Computed values

formula  symmetry  system  method  remark  result
Co7NiSi16(111) slab  Fm-3m  -  the study of adsorption in HSE06 (starting from r²SCAN's structures)  on one of two sides that nearly tie  adsorption energy of H by HSE06 -0.65 eV; adsorption energy of S by HSE06 -1.04 eV; adsorption energy of H less that of S by HSE06 0.39 eV
TaVO4(11-1) slab  P2/c  slab: large  the study of adsorption in HSE06 (starting from r²SCAN+rVV10's structures)  -  adsorption energy of H by HSE06 -0.20 eV
ZrNiSi(101) slab  Pnma  -  the study of adsorption in HSE06 (starting from r²SCAN's structures)  -  adsorption energy of H by HSE06 -1.08 eV; adsorption energy of N by HSE06 -1.73 eV; adsorption energy of H less that of N by HSE06 0.65 eV
Rh4Pd4Zn6Te(001) slab  P4mm  -  the study of adsorption in HSE06 (starting from r²SCAN's structures)  -  adsorption energy of H by HSE06 -0.26 eV
Zr7ReN8(100) slab  Fm-3m  -  the study of adsorption in HSE06 (starting from r²SCAN's structures)  -  adsorption energy of H by HSE06 -1.34 eV
irarsite (IrAsS)  P213  (100) face  the study of adsorption in HSE06 (starting from r²SCAN's structures)  -  adsorption energy of H by HSE06 -0.59 eV
Zr5RuSb3(10-10) slab  P63/mcm  -  the study of adsorption in HSE06 (starting from r²SCAN's structures)  -  adsorption energy of H by HSE06 -0.99 eV
orthorhombic YVO3(112) slab  -  slab: large  the study of adsorption in HSE06 (starting from r²SCAN's structures)  -  adsorption energy of H by HSE06 -0.20 eV